the gas-phase dissociative ionization e⁻ + Sc(SMe)3 → Sc(SMe)2 + SMe⁺ (rearranged) + 2 e⁻ was studied in B2GP-PLYP-D3(BJ)//ωB97X-D3(BJ) (remark: not checked against measurements), where its thermochemical onset at 0 K equals 11.83 eV. Within CCSD(T)//ωB97X-D3(BJ), the reaction MoF2Cl4(g) + e⁻ → MoFCl4⁺(g) + F⁻(g) + e⁻ (remark: not checked against measurements; some of this molecule's thresholds have a large triples correction) is found to have a thermochemical onset at 0 K of 8.84 eV. Within r2SCAN-D4//ωB97X-D3(BJ), the gas-phase dissociative electron attachment e⁻ + MoCl5(OSiMe3) → MoCl4(OSiMe3)⁻ + Cl (remark: not checked against measurements) is found to have a thermochemical onset at 0 K of -1.51 eV. Within PBE0-D3(BJ)//ωB97X-D3(BJ), the gas-phase dissociative ionization e⁻ + AlMe2(NC4H8) → AlMe2⁺ + NC4H8 + 2 e⁻ (ligand: pyrrolidino) (remark: not checked against measurements) is found to have a thermochemical onset at 0 K of 9.99 eV. Within CCSD(T)//ωB97X-D3(BJ), the gas-phase ion-pair formation e⁻ + BMe2(OtBu) → BMe2⁺ + OtBu⁻ + e⁻ (remark: not checked against measurements) is found to have a thermochemical onset at 0 K of 10.04 eV. the gas-phase dissociative ionization e⁻ + WCl5(OtBu) → WCl5⁺ + OtBu + 2 e⁻ was studied in ωB97M-V//ωB97X-D3(BJ) (remark: not checked against measurements), where its thermochemical onset at 0 K equals 11.63 eV. Within B2GP-PLYP-D3(BJ)//ωB97X-D3(BJ), the gas-phase ion-pair formation e⁻ + NbCl4(SMe) → NbCl4⁻ + SMe⁺ (rearranged) + e⁻ (remark: not checked against measurements) is found to have a thermochemical onset at 0 K of 7.70 eV. Within CCSD(T)//ωB97X-D3(BJ), the gas-phase ion-pair formation e⁻ + Co(NH2)(chd) → Co(NH2)⁻ + chd⁺ + e⁻ (chd: 1,3-cyclohexadiene) (remark: not checked against measurements; a ground state's spin is unsure; spin-contaminated) is found to have a thermochemical onset at 0 K of 9.38 eV. the gas-phase ion-pair formation e⁻ + AsMe2(NiPr2) → AsMe2⁻ + NiPr2⁺ (rearranged) + e⁻ was studied in ωB97M-V//ωB97X-D3(BJ) (remark: not checked against measurements), where its thermochemical onset at 0 K equals 6.31 eV. Within CCSD(T)//ωB97X-D3(BJ), the gas-phase ion-pair formation e⁻ + CrO2H(NMe2) → CrO2H⁻ + NMe2⁺ (rearranged) + e⁻ (remark: not checked against measurements; some of this molecule's thresholds have a large triples correction) is found to have a thermochemical onset at 0 K of 6.63 eV. the gas-phase dissociative ionization e⁻ + CrCp(NH2) → Cr(NH2) + Cp⁺ + 2 e⁻ was studied in ωB97M-V//ωB97X-D3(BJ) (remark: not checked against measurements; unsure, as CCSD(T) disagrees), where its thermochemical onset at 0 K equals 11.83 eV. Within ωB97M-V//ωB97X-D3(BJ), the gas-phase dissociative ionization e⁻ + Sc(tBu)Cl2 → Sc(tBu)Cl + Cl⁺ + 2 e⁻ (remark: not checked against measurements) is found to have a thermochemical onset at 0 K of 18.35 eV. Within CCSD(T)//ωB97X-D3(BJ), the gas-phase dissociative ionization e⁻ + SiCl3(NEt2) → SiCl3⁺ + NEt2 + 2 e⁻ (remark: not checked against measurements) is found to have a thermochemical onset at 0 K of 12.09 eV. the gas-phase ion-pair formation e⁻ + InMe2(SiMe3) → InMe(SiMe3)⁺ + CH3⁻ + e⁻ was studied in CCSD(T)//ωB97X-D3(BJ) (remark: not checked against measurements), where its thermochemical onset at 0 K equals 8.02 eV. Within B2GP-PLYP-D3(BJ)//ωB97X-D3(BJ), the gas-phase dissociative electron attachment e⁻ + CrCpF → CrF⁻ + Cp (remark: not checked against measurements) is found to have a thermochemical onset at 0 K of 2.42 eV. Within PBE0-D3(BJ)//ωB97X-D3(BJ), the gas-phase dissociative ionization e⁻ + Sb(NHMe)3 → Sb(NHMe)2 + NHMe⁺ (rearranged) + 2 e⁻ (remark: not checked against measurements) is found to have a thermochemical onset at 0 K of 8.59 eV. the gas-phase dissociative electron attachment e⁻ + Sc(NMe2)3 → Sc(NMe2)2⁻ + NMe2 was studied in r2SCAN-D4//ωB97X-D3(BJ) (remark: not checked against measurements), where its thermochemical onset at 0 K equals 3.06 eV. the gas-phase dissociative electron attachment e⁻ + Fe(C2Me2)(CO)4 → Fe(CO)4⁻ + MeC≡CMe (C2Me2: 2-butyne) was studied in r2SCAN-D4//ωB97X-D3(BJ) (remark: not checked against measurements; the double hybrid and the other functionals disagree), where its thermochemical onset at 0 K equals -1.31 eV. the gas-phase dissociative ionization e⁻ + SnMe3(SMe) → SnMe3 + SMe⁺ (rearranged) + 2 e⁻ was studied in B2GP-PLYP-D3(BJ)//ωB97X-D3(BJ) (remark: not checked against measurements), where its thermochemical onset at 0 K equals 11.00 eV. Within PBE0-D3(BJ)//ωB97X-D3(BJ), the gas-phase ion-pair formation e⁻ + CoH(cod) → Co(cod)⁺ + H⁻ + e⁻ (cod: 1,5-cyclooctadiene) (remark: not checked against measurements; a ground state's spin is unsure) is found to have a thermochemical onset at 0 K of 7.28 eV. the gas-phase dissociative electron attachment e⁻ + TiPh(OMe)3 → Ti(OMe)3⁻ + Ph was studied in ωB97M-V//ωB97X-D3(BJ) (remark: not checked against measurements), where its thermochemical onset at 0 K equals 2.71 eV. Within PBE0-D3(BJ)//ωB97X-D3(BJ), the gas-phase dissociative ionization e⁻ + NbCl5(NMe3) → NbCl4(NMe3)⁺ + Cl + 2 e⁻ (remark: not checked against measurements) is found to have a thermochemical onset at 0 K of 9.86 eV. Within CCSD(T)//ωB97X-D3(BJ), the gas-phase dissociative ionization e⁻ + SbCl2(OtBu) → SbCl2 + OtBu⁺ (rearranged) + 2 e⁻ (remark: not checked against measurements) is found to have a thermochemical onset at 0 K of 9.18 eV. the gas-phase ion-pair formation e⁻ + ZrCl4(AsH3) → ZrCl4⁻ + AsH3⁺ + e⁻ was studied in CCSD(T)//ωB97X-D3(BJ) (remark: not checked against measurements), where its thermochemical onset at 0 K equals 8.40 eV.